Computed values

| formula | case | method | remark | result |
|---|---|---|---|---|
| reaction Ir(EtCp)(CO)2* → Ir(CO)2* + (EtCp)* on Ir(111) | - | optB88-vdW//rev-vdW-DF2 | the same calculation in rev-vdW-DF2 missed its lab check | Ea from the adsorbed reactant 0.43 eV; saddle-point energy with respect to the gaseous reactant -3.14 eV |
| the reaction SiF3I* → SiF2I* + F* on Si-terminated tetragonal MoSi2(112) | - | r2SCAN+rVV10//rev-vdW-DF2 | the same calculation in rev-vdW-DF2 missed its lab check; only an estimate, as no saddle converged | Ea from the adsorbed reactant 0.73 eV; saddle-point energy with respect to the gaseous reactant 0.33 eV |
| *Mo(HCl)(NH₂)Cl₂ → *Mo(NH₂)Cl₂ + *HCl on β-Mo₂N(001) (Mo/N-terminated) | - | rev-vdW-DF2 | this method missed its lab check; the barrier may be far too high, as the path may not begin at the reactant's lowest pose; further bonds break past the saddle | Ea from the adsorbed reactant 0.59 eV |
| Mo(C₆H₆)(CO)₂* → Mo(CO)₂* + C₆H₆* on Mo(110) | - | optB88-vdW//rev-vdW-DF2 | the same calculation in rev-vdW-DF2 missed its lab check; a much lower path may exist; DFT didn't follow the whole path | Ea from the adsorbed reactant 2.37 eV |
| C₂H₅* → CH₃* + CH₂* on Ru(10-15) | - | optB88-vdW//rev-vdW-DF2 | the same calculation in rev-vdW-DF2 missed its lab check | Ea from the adsorbed reactant 0.98 eV |
| the reaction Al(CH3)3Cl* → Al(CH3)2Cl* + CH3* on W(110) | - | optB88-vdW//rev-vdW-DF2 | the same calculation in rev-vdW-DF2 missed its lab check; a bond is so stretched that an adsorbate may be little more than its pieces; the barrier may be far too high, as the path may not begin at the reactant's lowest pose; the path may not begin at the reactant's pose | Ea from the adsorbed reactant 1.37 eV |
| the reaction Si3H8* → SiH3SiH2* + SiH3* on Ni/Si-terminated NiSi(111) precovered with 2.6 Si per nm² | 1.16 nm² cell | RPBE//rev-vdW-DF2 | DFT didn't follow the whole path; the reactant is unbound in this method, so this means little | Ea from the adsorbed reactant 1.07 eV |
| cyclo[C(CHCH)CHCHCHCH]* → cyclo[C(CHCH)CCHCHCH]* + H* on Rh(211) | - | r2SCAN+rVV10//rev-vdW-DF2 | the same calculation in rev-vdW-DF2 missed its lab check; the slab's lower magnetic state isn't used | Ea from the adsorbed reactant 0.49 eV |